According to HSE06, triclinic ordered Ga2Al0.5In0.5NAs2 [P1] has a formation energy of -0.30 eV per atom.
According to optB88-vdW, monoclinic InLu3C2F4 [Cm] (remark: doubtful) has a hole mass (harmonic mean over directions) of 0.680 m_e.